Crystal	Space group	System	Theory	d_NN(Co–Se) at q = 0 [Å]	off-center distance of the Co dopant, charge state 0 [Å]	d_NN(Co–Se) at q = -1 [Å]	off-center distance of the Co dopant, charge state -1 [Å]
MgZn7Se8	F-43m	cobalt substitutional on zinc (CoZn), ordered compound, not a random alloy, Wyckoff site 4b, 4 × Se at d_avg = 2.47 Å	r²SCAN	2.44	0.02	2.41	0.11